Crystal	Symmetry	Case	Method	Remark	Result
SrScPd2Al	I-4m2	(100) surface, 8.5 Å film	PBEsol	-	E_vac − EF 3.37 eV
ordered Al1.5In0.5O3	Cm	-	MACE-MPA-0 (machine-learned potential)	-	V/N 10.9 Å^3/atom
Mg3CrPt12	P4/mmm	zinc-on-magnesium substitution (site 1 of 2), 1 in 6	r2SCAN	-	ΔE_sub 1.04 eV
ordered ZnS0.25Se0.75(11-20) slab	P3m1	7.9 Å film	PBEsol	-	VBM depth below vacuum 5.93 eV
Mg4Pt3	R-3m	nickel-on-platinum substitution (14-fold site), 1 in 12	HSE06	-	density of states within about 0.4 eV of the Fermi energy 0.285 states/eV per atom
K2NiPbN6O12	Fm-3	neutral nitrogen vacancy, 44-atom cell, from the pure elements	vdW-DF-cx	doubtful: it includes the strain energy of another functional's geometry	formation enthalpy 1.54 eV
CrPt6Au	P4/mmm	Ni substituting for Au, 1 in 4	r2SCAN+rVV10	-	density of states within about 0.4 eV of the Fermi energy 1.023 states/eV per atom; near-EF spin polarization 24.11 %; total spin magnetic moment of the cell 12.42 μ_B; largest local spin magnetic moment μ_spin 2.917 μ_B
NbMo3S2Se6	Cm	neutral selenium on the molybdenum site (site 1 of 3), 24-atom cell	rev-vdW-DF2	-	density of states within about 0.4 eV of the Fermi energy 0.468 states/eV per atom
Sr6CSeCl6	P4/mmm	-	r2SCAN	-	length of lattice vector a 5.938 Å; c 11.91 Å
Ca2MgO3	P-3m1	-	rigid-ion Morse (force field)	-	shear modulus (VRH average) 63.54 GPa; isotropic Young's modulus in the Voigt–Reuss–Hill (VRH) scheme 164.0 GPa; elastic stiffness c11 193.5 GPa; elastic stiffness c12 96.61 GPa; elastic stiffness c13 93.13 GPa; elastic stiffness c33 223.0 GPa
ordered Ta0.5Nb0.5C(001) slab	I41/amd	4.4 Å film	r2SCAN	-	⟨dNN⟩ 2.139 Å; z_max − z_min of the slab's atomic positions 2.309 Å; shortest interatomic distance 2.112 Å
AgAl	R-3m	tin-on-aluminum substitution (next to 3 Ag and 9 Al), 1 in 16	r2SCAN	-	length of lattice vector a 2.955 Å; c 53.38 Å; average nearest-neighbor distance at the 12-coordinate dopant site 2.915 Å; ΔV/V (per-atom volumes) 1.911 %
K2RhF6	P-3m1	-	r2SCAN	-	largest local spin magnetic moment μ_spin 0.743 μ_B
V8Mo3	C2/m	-	rMS-RPBEl	-	density of states within about 0.4 eV of the Fermi energy 1.195 states/eV per atom
In4SeS3	-	sheet	vdW-DF-C09	-	hole eff. mass (directional harmonic avg.) 4.308 m_0
ZrAuGa(11-20) slab	P-6m2	8.7 Å film	LDA	-	E_vac − EF 4.67 eV